freestanding ZrO$_{2}$ membrane with (111) faces and 3 cation layers, derived from the polar oIII polymorph (Pca2_1), polar along c, each face carrying 4 × 2 F in place of 4 O per 46 Å²
functional: r2SCAN on r2SCAN+rVV10 geometries
remark: not checked against measurements; includes the effect of the field from its faces' net charge; it may have no barrier to the lower form; only metastable
excess energy normalised to surface area, averaged over both sides, taking the crystal and free HF and H$_{2}$O at 0 K as zero: -1.106 J/m²
E$_{form}$ referenced to monoclinic P21/c bulk and free molecular HF and H$_{2}$O at 0 K: -476.4 meV per cation
E$_{sub}$ per substitution of 2 F for one O on the pristine slab, using HF and producing H$_{2}$O (negative when energetically favoured): -1.712 eV

a free-standing (011) film of 6 cation layers cut from polar orthorhombic (Pca21) HfO2, polar axis c, bare
functional: one-shot HSE06 on r2SCAN+rVV10 orbitals and geometries
remark: not checked against measurements; includes the effect of the field from its faces' net charge; it may have no barrier to the lower form; only metastable
slab energy in excess of the bulk crystal divided by the total area of both surfaces: 1.802 J/m²
energy difference E − E$_{m}$ (m: bulk monoclinic P21/c phase): 768.1 meV per cation